Calculated properties

crystal	system	functional	remark	result
a-In–Ga–Zn–O with cation ratio In:Ga:Zn = 3:2:1	nearest metal to an H on metal at an O vacancy holding one H (charge +1)	LAK on r²SCAN geometries	such values missed their lab check, which had only other elements; a learned potential made the glass; some sites include a lasting rearrangement of the glass	absolute value of C_Q(¹¹⁵In), averaged over 10 In-occupied sites 212 MHz; ¹¹⁵In quadrupole coupling e²qQ/h (C_Q), smallest magnitude among 10 sites occupied by In 79 MHz; ¹¹⁵In nuclear quadrupole coupling constant C_Q (absolute value, maximum over 10 indium sites) 340 MHz; SD (1σ) of abs(C_Q) for ¹¹⁵In over 10 In sites 98 MHz; size of the quadrupole coupling C_Q of ¹¹⁵In, mean over the 4 sites where it's bonded to 4 O and 1 H 184 MHz; size of the quadrupole coupling C_Q of ¹¹⁵In, mean over the 6 sites where it's bonded to 5 O and 1 H 230 MHz
a-In–Ga–Zn–O with cation ratio In:Ga:Zn = 3:1:2	metal atom (of those within 4 Å) whose 1s level changes most at an O vacancy (charge +2)	HSE06 on r²SCAN geometries	such values missed their lab check, which had only other elements; a learned potential made the glass; some sites aren't minima in HSE06; some sites include a lasting rearrangement of the glass	absolute value of C_Q(¹¹⁵In), averaged over 17 In-occupied sites 285 MHz; ¹¹⁵In quadrupole coupling e²qQ/h (C_Q), smallest magnitude among 17 sites occupied by In 87 MHz; ¹¹⁵In nuclear quadrupole coupling constant C_Q (absolute value, maximum over 17 indium sites) 432 MHz; SD (1σ) of abs(C_Q) for ¹¹⁵In over 17 In sites 91 MHz; mean magnitude of the ¹¹⁵In quadrupolar coupling constant C_Q over the 11 sites coordinated by 5 O 296 MHz
a-In–Ga–Zn–O with cation ratio In:Ga:Zn = 1:4:1	nearest metal to an H on metal at interstitial H (charge -1)	r²SCAN	such values missed their lab check, which had only other elements; a learned potential made the glass; some sites include a lasting rearrangement of the glass; most sites probably have a lower form	absolute value of C_Q(¹¹⁵In), averaged over 6 In-occupied sites 182 MHz; ¹¹⁵In quadrupole coupling e²qQ/h (C_Q), smallest magnitude among 6 sites occupied by In 95 MHz; ¹¹⁵In nuclear quadrupole coupling constant C_Q (absolute value, maximum over 6 indium sites) 281 MHz; SD (1σ) of abs(C_Q) for ¹¹⁵In over 6 In sites 67 MHz; size of the quadrupole coupling C_Q of ¹¹⁵In, mean over the 3 sites where it's bonded to 4 O and 1 H 152 MHz; size of the quadrupole coupling C_Q of ¹¹⁵In, mean over the 3 sites where it's bonded to 5 O and 1 H 211 MHz
amorphous InGaZnO₄ generated with a cooling rate of 270 K/ps	metal atom (of those within 4 Å) whose 1s level changes most at interstitial H (charge +1)	r²SCAN	such values missed their lab check, which had only other elements; a learned potential made the glass; most sites include a lasting rearrangement of the glass	absolute value of C_Q(¹¹⁵In), averaged over 9 In-occupied sites 221 MHz; ¹¹⁵In quadrupole coupling e²qQ/h (C_Q), smallest magnitude among 9 sites occupied by In 88 MHz; ¹¹⁵In nuclear quadrupole coupling constant C_Q (absolute value, maximum over 9 indium sites) 318 MHz; SD (1σ) of abs(C_Q) for ¹¹⁵In over 9 In sites 79 MHz; mean magnitude of the ¹¹⁵In quadrupolar coupling constant C_Q over the 4 sites coordinated by 5 O 194 MHz
a-In–Ga–Zn–O with cation ratio In:Ga:Zn = 5:1:3	metal atom (of those within 4 Å) whose 1s level changes most at interstitial H (charge +1)	LAK on r²SCAN geometries	such values missed their lab check, which had only other elements; a learned potential made the glass; some sites aren't minima in HSE06; some sites include a lasting rearrangement of the glass	absolute value of C_Q(¹¹⁵In), averaged over 14 In-occupied sites 220 MHz; ¹¹⁵In quadrupole coupling e²qQ/h (C_Q), smallest magnitude among 14 sites occupied by In 78 MHz; ¹¹⁵In nuclear quadrupole coupling constant C_Q (absolute value, maximum over 14 indium sites) 355 MHz; SD (1σ) of abs(C_Q) for ¹¹⁵In over 14 In sites 77 MHz; mean magnitude of the ¹¹⁵In quadrupolar coupling constant C_Q over the 9 sites coordinated by 5 O 259 MHz; mean magnitude of the ¹¹⁵In quadrupolar coupling constant C_Q over the 5 sites coordinated by 6 O 148 MHz
amorphous In-Ga-Zn oxide (In:Ga:Zn = 1:3:2)	metal atom (of those within 4 Å) whose 1s level changes most at an O vacancy (charge +2)	LAK on r²SCAN geometries	such values missed their lab check, which had only other elements; a learned potential made the glass; some sites include a lasting rearrangement of the glass	absolute value of C_Q(¹¹⁵In), averaged over 6 In-occupied sites 205 MHz; ¹¹⁵In quadrupole coupling e²qQ/h (C_Q), smallest magnitude among 6 sites occupied by In 117 MHz; ¹¹⁵In nuclear quadrupole coupling constant C_Q (absolute value, maximum over 6 indium sites) 371 MHz; SD (1σ) of abs(C_Q) for ¹¹⁵In over 6 In sites 102 MHz
amorphous In-Ga-Zn oxide (In:Ga:Zn = 4:2:3)	nearest metal to an H on metal at an O vacancy holding one H (charge -1; with two electrons trapped on metals)	LAK on r²SCAN geometries	such values missed their lab check, which had only other elements; a learned potential made the glass; most sites may ionize in a larger cell; some sites include a lasting rearrangement of the glass; most sites are probably less stable than at charge +1	absolute value of C_Q(¹¹⁵In), averaged over 6 In-occupied sites 225 MHz; ¹¹⁵In quadrupole coupling e²qQ/h (C_Q), smallest magnitude among 6 sites occupied by In 150 MHz; ¹¹⁵In nuclear quadrupole coupling constant C_Q (absolute value, maximum over 6 indium sites) 315 MHz; SD (1σ) of abs(C_Q) for ¹¹⁵In over 6 In sites 68 MHz
amorphous In-Zn mixed oxide with a molar In-to-Zn ratio of 1:2	metal atom (of those within 4 Å) whose 1s level changes most at interstitial H (charge +1)	r²SCAN	such values missed their lab check, which had only other elements; a learned potential made the glass; some sites include a lasting rearrangement of the glass	absolute value of C_Q(¹¹⁵In), averaged over 6 In-occupied sites 205 MHz; ¹¹⁵In quadrupole coupling e²qQ/h (C_Q), smallest magnitude among 6 sites occupied by In 122 MHz; ¹¹⁵In nuclear quadrupole coupling constant C_Q (absolute value, maximum over 6 indium sites) 285 MHz; SD (1σ) of abs(C_Q) for ¹¹⁵In over 6 In sites 68 MHz
amorphous In-Ga-Zn oxide (In:Ga:Zn = 2:1:2)	nearest metal to an H on metal at an O vacancy holding one H (charge +1)	r²SCAN	such values missed their lab check, which had only other elements; a learned potential made the glass; some sites include a lasting rearrangement of the glass	absolute value of C_Q(¹¹⁵In), averaged over 4 In-occupied sites 321 MHz; ¹¹⁵In quadrupole coupling e²qQ/h (C_Q), smallest magnitude among 4 sites occupied by In 224 MHz; ¹¹⁵In nuclear quadrupole coupling constant C_Q (absolute value, maximum over 4 indium sites) 430 MHz; SD (1σ) of abs(C_Q) for ¹¹⁵In over 4 In sites 103 MHz
a-In–Ga–Zn–O with cation ratio In:Ga:Zn = 10:1:1	metal with a share of the trapped electrons at interstitial H (charge -1; with two electrons trapped on metals)	r²SCAN	such values missed their lab check, which had only other elements; a learned potential made the glass; most sites may ionize in a larger cell; some sites aren't minima in HSE06; most sites include a lasting rearrangement of the glass; most sites are probably less stable than at charge +1	mean magnitude of the ¹¹⁵In quadrupolar coupling constant C_Q over the 7 sites coordinated by 5 O 190 MHz
a-In–Ga–Zn–O with cation ratio In:Ga:Zn = 2:1:1	metal with a share of the trapped electrons at interstitial H (charge -1; with two electrons trapped on metals)	HSE06 on r²SCAN geometries	such values missed their lab check, which had only other elements; a learned potential made the glass; most sites may ionize in a larger cell; some sites aren't minima in HSE06; most sites include a lasting rearrangement of the glass; most sites are probably less stable than at charge +1	mean magnitude of the ¹¹⁵In quadrupolar coupling constant C_Q over the 11 sites coordinated by 5 O 255 MHz